Task: estimate the RPBE-D3//r²SCAN+rVV10 result for SO2 adsorbed on Si(111), with one H on each top Si atom (coverage 0.87 per nm², intact) (remark: not checked against measurements).
Answer: adsorption energy (negative if bound) -0.18 eV